DFT results

Within HSE06 on r2SCAN geometries, a Ga atom (bonded to 4 O at 1.83 to 1.87 Å) in amorphous InGaZnO4 with a low mass density of 5.24 g cm⁻³ (pristine, quenched model 2) (remark: such values missed their lab check; a learned potential made the glass) is found to have a ⁷¹Ga QCC (C_Q) of 12.5 MHz.